Computed values

With ωB97X-D3(BJ), we obtain for gaseous TaCl3(NH2)⁻ (singlet, anion of: amidotrichlorotantalum) a maximum bond angle θ(Cl-Ta-N) of 179 deg.